First-principles data

zinc-blende ZnS in F-43m, Ge on Zn's site, charge +2, atom: S with 1 Ge at 2.26 Å and 3 Zn at 2.46 Å, 2.3 Å from the defect
functional: HSE06 ΔSCF on r2SCAN geometries
remark: such values missed their lab check, which had only other elements
S 2p BE shift vs. pristine crystal: 1.66 eV

carbon in Fd-3m, complex formed by Mg on a lattice site and S on a lattice site, charge -2, atom: S with 4 C at 1.75 to 1.94 Å and 1 Mg at 2.18 Å, part of the defect
functional: HSE06 ΔSCF on r2SCAN geometries
remark: such values missed their lab check, which had only other elements; one k-point can split like atoms by about 0.3 eV
S 2p XPS chemical shift vs. S on the C site (q = +2): -7.46 eV